wurtzite Al0.83Sc0.17N with Lu on 4.17% of the cation sites, stress-free, one quasi-random Al38Sc8Lu2N48 cell by r2SCAN+rVV10 → average Born effective charge of N perpendicular to the c axis -2.67 e, mean Z*33 of N (3 ∥ c) -2.82 e
cubic GaAs in F-43m, O_As substitutional defect at a 90° Shockley partial with As core, Burgers vector 1/6⟨112⟩, line along ⟨110⟩, glide plane (111), core structure: glide set, with the double-period reconstruction, one defect per 16.0 Å of line by r²SCAN (remark: this method missed its lab check in Si; includes the potential of a charged line, which depends on the cell) → Eb to the dislocation (Eb > 0 attractive), EF at midgap, q_core = -1, q_bulk = +1 2.09 eV, defect–dislocation binding energy for q = -1, positive for attraction 2.56 eV
bare (110) face of tungsten, methoxo(methyl)bis(methylcyclopentadienyl)hafnium adsorbed on a full inhibitor layer of ethanol (bound by EtOH → C2H5O* + ½ H2; 6.7 per nm²), 1.48 nm² supercell, gas pressure 10 Pa by transition-state theory on optB88-vdW//r2SCAN+rVV10 (remark: not checked against measurements; with estimated vibrations) → lg θeq for molecular adsorption at 250 °C, with no reactions considered -6.6
a stack of Al2O3/SiO2 on Si(001), interface 2, the first interface of SiO2 with Al2O3 by TASK (remark: one small model of the interface; the same calculation in HSE06 missed its lab check) → valence band offset, EV(a-SiO2) − EV(a-Al2O3) -0.54 eV, conduction band minimum of amorphous Al2O3 relative to the conduction band minimum of amorphous SiO2 -1.84 eV
vapor-phase elimination of atomic H from CHF2OCH3 to give CH3OCF2, parent molecule: difluoromethyl methyl ether by PBE0-D3(BJ)//ωB97X-D3(BJ) (remark: not checked against measurements) → bond dissociation energy at 0 K 4.20 eV
aqueous reaction H2O + Si(OH)3(OSi(OH)2(OSi(OH)3)) → Si(OH)4 + Si(OH)3(OSi(OH)3), undissociated species, c = 1 mol/L, pure H2O as implicit solvent only by PBE0-D3(BJ)/SMD//B3LYP-D4 (remark: checked against only a few measurements) → Gibbs free energy of reaction at 25 °C 9.4 kJ/mol
reaction RhO(g) + e⁻ → Rh⁺(g) + O⁻(g) + e⁻ by r2SCAN-D4//ωB97X-D3(BJ) (remark: not checked against measurements; an atom's spin-orbit lowering may be too small) → thermochemical threshold at 0 K 10.62 eV
gas-phase reaction In(vinyl)3 → In(vinyl)2 + vinyl by a collision-limit estimate on r2SCAN-D4//PBE0-D3(BJ) (remark: not checked against measurements) → upper-limit estimate of log10(k∞ / s⁻¹) at T = 200 °C -10.3, upper-limit estimate of log10(k∞ / s⁻¹) at T = 300 °C -5.0, upper-limit estimate of log10(k∞ / s⁻¹) at T = 400 °C -1.3
the gas-phase dissociation BMeI2⁻ → BI2 + CH3⁻ by ωB97M-V//ωB97X-D3(BJ) (remark: not checked against measurements) → D(0 K) 5.12 eV
O at the coincidence boundary between Ir (111) and Ti (0001), areal solute density 1/1.02 nm⁻², commensurate 16:13 surface cells, θ = 13.9°, ε(Ti) = 2.7%, 2.7% by PBEsol (remark: not checked against measurements; an idealized interface, with no sites tried inside the Ti; the interface's composition is only metastable; a lower structure may exist; a lower, rearranged form isn't counted) → energy change on moving the solute from a substitutional site in bulk Ir to the most stable segregation site -6.82 eV
ionizing collision of an electron with a free WCl2Br molecule producing WCl2 + Br⁺ + 2e by CCSD(T)//ωB97X-D3(BJ) (remark: not checked against measurements; a ground state's spin is unsure) → thermochemical threshold at 0 K 15.42 eV
CCHCHCHCHC adsorbed on Si-terminated Mo3Si(110) by rev-vdW-DF2 → Bader charge on the adsorbate (net) -3.16 e, ΔΦ upon adsorption (1 adsorbate per 1.35 nm²) -0.35 eV, maximum harmonic vibrational wavenumber of the adsorbate 3014 1/cm